formula; symmetry; method; remark; formation energy [eV per atom]
YMn2Ga2; P4/nmm; r2SCAN; doubtful: it includes the strain energy of another functional's geometry; -0.33